Simulation summary

At the revPBE+D3(BJ) level, the (1 1 0) surface plane of β-brass (ZnCu) (14.7 Å thick layer) shows a WF of 4.47 eV. At the PW91 level, the (0001) surface of δ-Al3Ni2 (space group P-3m1) (9.8 Å film) shows a WF of 3.86 eV.